DFT results

Compound	System	Functional	Remark	Shortest edge of the pseudocubic cell [Å]	Middle edge of the pseudocubic cell [Å]	Longest edge of the pseudocubic cell [Å]
nickel-doped tetragonal ZrO₂ (space group P42/nmc) with Ni on 3.12% of its cation sites and compensating vacancies on 1.56% of its O sites	σ = 0, single SQS configuration, Zr₃₁NiO₆₃	r²SCAN+rVV10	not checked against measurements	5.078	5.078	5.183
polar orthorhombic (Pca21) Hf₀.₅Zr₀.₅O₂ with Gd on 6.25% of the cation sites and compensating vacancies on 1.56% of the O sites	Hf₁₅Zr₁₅Gd₂O₆₃ SQS supercell, one configuration, matched to the polar phase's (111) plane at -1% biaxial strain, own lowest-energy orientation	r2SCAN	not checked against measurements	5.056	5.102	5.255
Gd,Nb co-doped antipolar orthorhombic Pbca HfO₂ with 6.25% Gd and 6.25% Nb on the cation sites	σ = 0, single SQS configuration, Hf₂₈Gd₂Nb₂O₆₄	r2SCAN	not checked against measurements	5.025	5.080	5.240
gadolinium-doped tetragonal ZrO₂ (space group P42/nmc) with Gd on 6.25% of its cation sites and compensating vacancies on 1.56% of its O sites	Zr₃₀Gd₂O₆₃ SQS supercell, one configuration, matched to the polar phase's (111) plane at +2% biaxial strain, own lowest-energy orientation	r²SCAN+rVV10	not checked against measurements; the tetragonal cell is distorted, and is tetragonal only on average	5.137	5.155	5.242
tetragonal (P42/nmc) ZrO2 with Ge on 12.5% of the cation sites, with the dopants filling adjacent cation planes in turn, normal to the polar phase's c axis	stress-free, Zr28Ge4O64 cell	r²SCAN+rVV10	not checked against measurements	5.030	5.066	5.207
polar orthorhombic (Pca21) ZrO2 with Sc on 6.25% of the cation sites and compensating vacancies on 1.56% of the O sites	clamped to the polar phase's (111) plane at +3% biaxial strain, in its own lowest orientation, one quasi-random Zr30Sc2O63 cell	PBEsol	not checked against measurements; the best-oriented polar phase is strongly distorted	5.109	5.127	5.306
monoclinic (P21/c) Hf0.5Zr0.5O2 with La on 3.12% of the cation sites, Al on 3.12% of the cation sites and compensating vacancies on 1.56% of the O sites	stress-free, one quasi-random Hf15Zr15LaAlO63 cell	LDA	not checked against measurements	5.072	5.147	5.242
Sc,F-codoped monoclinic ZrO₂ (P21/c) with Sc on 3.12% of cation sites and F on 1.56% of anion sites	σ = 0, single SQS configuration, Zr₃₁ScO₆₃F	HSE06	not checked against measurements	5.152	5.193	5.324
monoclinic (P21/c) HfO2 with La on 6.25% of the cation sites and W on 3.12% of the cation sites	stress-free, one quasi-random Hf29La2WO64 cell	r2SCAN	not checked against measurements	5.155	5.208	5.340
P21/c-phase Hf₀.₅Zr₀.₅O₂ doped with vanadium (12.5% of cation sites), charge-balanced by cation vacancies (3.12% of cation sites)	σ = 0, single SQS configuration, Zr₁₄Hf₁₃V₄O₆₄	r2SCAN	not checked against measurements	5.095	5.139	5.354
nonpolar orthorhombic Pbcn HfO₂ co-doped with 6.25% Al on the cation sublattice and 3.12% F on the anion sublattice	σ = 0, single SQS configuration, Hf₃₀Al₂O₆₂F₂	LDA	not checked against measurements	4.861	5.117	5.609
P21/c-phase ZrO₂ doped with tantalum (12.5% of cation sites), charge-balanced by cation vacancies (3.12% of cation sites)	σ = 0, single SQS configuration, Zr₂₇Ta₄O₆₄	r2SCAN	not checked against measurements	5.132	5.209	5.302
monoclinic (P21/c) ZrO2 with Al on 6.25% of the cation sites, Ga on 6.25% of the cation sites and compensating vacancies on 3.12% of the O sites	stress-free, one quasi-random Zr28Al2Ga2O62 cell	PBEsol	not checked against measurements	5.102	5.154	5.289
gadolinium-doped Hf₀.₅Zr₀.₅O₂, monoclinic P21/c polymorph, 12.5% cation-site substitution, 3.12% of O sites vacant as compensation	σ = 0, single SQS configuration, Hf₁₄Zr₁₄Gd₄O₆₂	HSE06	not checked against measurements	5.189	5.222	5.343
P21/c phase of ZrO₂	ε_xx = ε_yy = +2% referred to the polar phase's (011) plane, this phase's own lowest-energy orientation	PBEsol	not checked against measurements	4.922	5.042	5.362
Pbca-phase HfO₂:Al (Al on 6.25% of cation sites) with compensating vacancies on 1.56% and further uncompensated vacancies on 1.56% of O sites	σ = 0, single SQS configuration, Hf₃₀Al₂O₆₂	r²SCAN+rVV10	not checked against measurements	4.980	5.013	5.185
tetragonal (P42/nmc) Hf₀.₂₅Zr₀.₇₅O₂ with uncompensated O vacancies on 4.69% of the O sites	σ = 0, single SQS configuration, Zr₂₄Hf₈O₆₁	HSE06	not checked against measurements	5.060	5.067	5.180
tetragonal (P42/nmc) HfO2	clamped to the polar phase's (001) plane at -1% biaxial strain, in its own lowest orientation	PBEsol	not checked against measurements	4.968	5.065	5.176
Ca:ZrO₂, tetragonal P42/nmc, 3.12% cation-site substitution with 1.56% compensating and 1.56% additional uncompensated O-site vacancies	σ = 0, single SQS configuration, Zr₃₁CaO₆₂	r2SCAN	not checked against measurements	5.099	5.101	5.208
antipolar orthorhombic (Pbca) ZrO2 with Te on 6.25% of the cation sites	stress-free, one quasi-random Zr30Te2O64 cell	LDA	not checked against measurements	5.004	5.051	5.224
yttrium-doped tetragonal ZrO₂ (space group P42/nmc) with Y on 6.25% of its cation sites and compensating vacancies on 1.56% of its O sites	Zr₃₀Y₂O₆₃ SQS supercell, one configuration, matched to the polar phase's (111) plane at +2% biaxial strain, own lowest-energy orientation	LDA	not checked against measurements	5.080	5.092	5.165
indium-doped tetragonal ZrO₂ (space group P42/nmc) with In on 6.25% of its cation sites and compensating vacancies on 1.56% of its O sites	Zr₃₀In₂O₆₃ SQS supercell, one configuration, matched to the polar phase's (111) plane at +2% biaxial strain, own lowest-energy orientation	r²SCAN+rVV10	not checked against measurements; the tetragonal cell is distorted, and is tetragonal only on average	5.122	5.123	5.246
tetragonal (P42/nmc) ZrO2 with uncompensated vacancies on 3.12% of the O sites	clamped to the polar phase's (111) plane at -2% biaxial strain, in its own lowest orientation, Zr32O62 cell	LDA	not checked against measurements	5.015	5.036	5.073
HfO₂ in the non-polar Pbcn phase with V substituting on 12.5% of cation sites and cation vacancies on 3.12% of cation sites compensating the charge	σ = 0, single SQS configuration, Hf₂₇V₄O₆₄	r2SCAN	not checked against measurements	4.849	5.182	5.704
barium-doped tetragonal ZrO₂ (space group P42/nmc) with Ba on 6.25% of its cation sites and compensating vacancies on 3.12% of its O sites	σ = 0, single SQS configuration, Zr₃₀Ba₂O₆₂	LDA	not checked against measurements; the tetragonal cell is distorted, and is tetragonal only on average	5.073	5.089	5.138
monoclinic P21/c Hf₀.₅Zr₀.₅O₂ co-doped with In (3.12%) and Ta (3.12%) on the cation sublattice	σ = 0, single SQS configuration, Hf₁₅Zr₁₅InTaO₆₄	PBEsol	not checked against measurements	5.110	5.192	5.282
non-polar orthorhombic (Pbcn) HfO2 with Nd on 6.25% of the cation sites and compensating vacancies on 1.56% of the O sites	stress-free, one quasi-random Hf30Nd2O63 cell	PBEsol	not checked against measurements	4.970	5.204	5.652
strontium-doped tetragonal Hf₀.₅Zr₀.₅O₂ (space group P42/nmc) with Sr on 3.12% of its cation sites and compensating vacancies on 1.56% of its O sites	σ = 0, single SQS configuration, Zr₁₆Hf₁₅SrO₆₃	r²SCAN+rVV10	not checked against measurements; the tetragonal cell is distorted, and is tetragonal only on average	5.090	5.100	5.193
La-doped antipolar orthorhombic Pbca Hf₀.₅Zr₀.₅O₂ with 6.25% La on the cation sites and 1.56% charge-compensating O vacancies on the O sites	Hf₁₅Zr₁₅La₂O₆₃ SQS supercell, one configuration, matched to the polar phase's (001) plane at +1% biaxial strain, own lowest-energy orientation	r²SCAN+rVV10	not checked against measurements	5.009	5.117	5.334
tetragonal P42/nmc HfO₂ with Zr substituting 25% of the cations	σ = 0, single SQS configuration, Hf₂₄Zr₈O₆₄	r2SCAN	-	5.067	5.067	5.207
Pbca-phase Hf₀.₅Zr₀.₅O₂:Sc (Sc on 6.25% of cation sites) with compensating vacancies on 1.56% and further uncompensated vacancies on 3.12% of O sites	σ = 0, single SQS configuration, Hf₁₅Zr₁₅Sc₂O₆₁	LDA	not checked against measurements	4.973	5.000	5.183
yttrium-doped tetragonal ZrO₂ (space group P42/nmc) with Y on 12.5% of its cation sites and compensating vacancies on 3.12% of its O sites	Zr₂₈Y₄O₆₂ SQS supercell, one configuration, matched to the polar phase's (111) plane at +2% biaxial strain, own lowest-energy orientation	LDA	not checked against measurements; the tetragonal cell is distorted, and is tetragonal only on average	5.116	5.122	5.143